Co replacing Rh (Co$_{\mathrm{Rh}}$) (site 2 of 2) in Ru$_{3}$Rh intermetallic (space group No. 187) (11.1% Co-doped) was studied in DFT-PBEsol (remark: doubtful), where its total magnetization of the cell equals 0.674 μB.
Within r2SCAN+rVV10, Ru replacing Ag (Ru$_{\mathrm{Ag}}$) in chalcopyrite silver aluminum telluride (10% Ru-doped) is found to have a total magnetization of the cell of 3 μB and a highest spin magnetic moment among all atomic sites of 2.074 μB.
The neutral Al vacancy (V$_{\mathrm{Al}}$) (site 4 of 5) in scandium aluminum nitride ScAl$_{5}$N$_{6}$ (space group No. 156) (48 atoms/cell) was studied in HLE17, where its total magnetization of the cell equals 3 μB and its highest spin magnetic moment among all atomic sites equals 0.620 μB.
The neutral Al vacancy (V$_{\mathrm{Al}}$) (next to 2 As and 2 P) in Al$_{2}$AsP (space group No. 5) (36 atoms/cell) was studied in DFT-PBEsol (remark: doubtful: the cell, or its vacuum, may be too small for this result), where its total magnetization of the cell equals 0.997 μB and its highest spin magnetic moment among all atomic sites equals 0.129 μB.
Ag replacing Cd (Ag$_{\mathrm{Cd}}$) (site 2 of 2) in magnesium cadmium selenide MgCdSe$_{2}$ (space group No. 8) (on 1 of 8 sublattice sites) was studied in DFT-r2SCAN, where its total magnetization of the cell equals 1 μB and its highest spin magnetic moment among all atomic sites equals 0.178 μB.
The neutral Mo vacancy (V$_{\mathrm{Mo}}$) (site 4 of 4) in Mo$_{2}$SSe$_{3}$ (space group No. 25) (48 atoms/cell) was studied in rVV10 (remark: doubtful: the moment doesn't fit the electron count, so bands are partly filled on this k-mesh), where its total magnetization of the cell equals 1.83 μB and its highest spin magnetic moment among all atomic sites equals 0.131 μB.
A neutral In-on-P antisite (In$_{\mathrm{P}}$) (site 1 of 3) in AlIn$_{5}$P$_{4}$Sb$_{2}$ (space group No. 25) (24 atoms/cell) was studied in r2SCAN+D3(BJ) (remark: doubtful), where its total magnetization of the cell equals 0.224 μB and its highest spin magnetic moment among all atomic sites equals 0.028 μB.
Within DD-RSH-CAM, Hg replacing Ga (Hg$_{\mathrm{Ga}}$) in wolframite-type gallium tantalate (space group No. 13) (on 1 of 4 sublattice sites) (remark: doubtful) is found to have a total magnetization of the cell of 0.250 μB and a highest spin magnetic moment among all atomic sites of 0.073 μB.